- K6ZnSe4 in P63mc, #186: SCAN calculated smallest direct gap 2.048 eV
- SnGeO2 in Cmc21, #36: HSE06@PBE calculated smallest direct gap 2.910 eV
- BaGa2As2 in P21/c, at 3 GPa: PBEsol calculated smallest direct gap 1.228 eV
- CdSnBr6 in R3, #146: PBE0@PBE calculated smallest direct gap 3.679 eV
- Ba2TiHfO6 in Fm-3m, #225: LDA calculated smallest direct gap 2.368 eV
- Ga2BAs3 in Imm2, #44: HSE06@PBE calculated smallest direct gap 1.296 eV
- tetragonal PbTiO3, -2% (001) biaxial strain: WC calculated smallest direct gap 2.795 eV
- wurtzite AlN in P63mc, #186, +2% (0001) biaxial strain: GW (G0W0@LDA) calculated smallest direct gap 5.452 eV [measured: unstrained AlN (wurtzite, P63mc): band gap = 6.2 eV (298 K)]
- RbF in P63/mmc, #194: LDA calculated smallest direct gap 4.919 eV [measured: RbF (Fm-3m): band gap = 10.4 eV]
- Nb2O5 in Pbam, #55: PBEsol calculated smallest direct gap 2.553 eV [measured: Nb2O5 (orthorhombic, Pbam): band gap = 3.5 eV]
- alpha-SnS in Pnma, +2.4% biaxial strain in the (100) plane, other dimensions held: HSE06@PBE calculated smallest direct gap 1.756 eV [measured: unstrained SnS (orthorhombic, Pnma): smallest direct gap = 1.3 eV (bulk)]
- HfSSe in P3m1, #156, -1% (0001) biaxial strain: B3PW91 calculated smallest direct gap 2.774 eV